When hcp Ag [P63/mmc] (-2.4% biaxial strain in the (0001) plane) is calculated with r2SCAN (remark: doubtful), the E_strained − E_unstrained is 12.62 meV atom⁻¹. We ran PET-OMat-S (machine-learned potential) on Ag2TaSbO6 [#148] (+1.8% [1-100]/[0001] shear strain) and found that its E_strained − E_unstrained is 1.071 meV atom⁻¹ and its σ_shear is 1.301 GPa.